Computed values

* In2 Li3 [R-3m, no. 166], +1% (0001) biaxial strain: PET-OMat-S (machine-learned potential) energy relative to the unstrained cell 1.061 meV/atom, mean in-plane stress, positive in tension 0.862 GPa
* Ba1 O9 Sr2 Ti3 [P4/mmm, no. 123], -0.5% (100) biaxial strain: rigid-ion Morse (force field) energy relative to the unstrained cell 0.469 meV/atom, mean in-plane stress, positive in tension -1.218 GPa
* Pb4 S2 Sn1 Te3 [I4mm, no. 107], -1.6% (001) biaxial strain: PBEsol energy relative to the unstrained cell 6.875 meV/atom, mean in-plane stress, positive in tension -2.361 GPa
* 4H-Ag [P63/mmc], -3% uniaxial strain along [0001], other dimensions held: r2SCAN (remark: doubtful: the k-mesh, or the interpolation on it, may be too coarse) energy relative to the unstrained cell 9.086 meV/atom, uniaxial stress, positive in tension -5.525 GPa
* S5 Se5 Sn3 Ti2 [Cm, no. 8], +4.5% (001) biaxial strain: r2SCAN+D3(BJ) energy relative to the unstrained cell 37.84 meV/atom, mean in-plane stress, positive in tension 5.480 GPa
* Co1 Ni4 [I4/m, no. 87], shear strain of +4.5% between the [110] and [001] directions: PET-OMat-S (machine-learned potential) energy relative to the unstrained cell 9.365 meV/atom, shear stress 6.228 GPa
* Ba1 Cd2 Ge2 Li2 [R-3m, no. 166], +1% uniaxial strain parallel to [1-100]: CHGNet 0.3.0 (machine-learned potential) energy relative to the unstrained cell 0.162 meV/atom, uniaxial stress, positive in tension 0.225 GPa
* Ni1 P2 U1 [P4/nmm, no. 129], +0.5% (001) biaxial strain: PET-OMat-S (machine-learned potential) energy relative to the unstrained cell 0.558 meV/atom, mean in-plane stress, positive in tension 1.119 GPa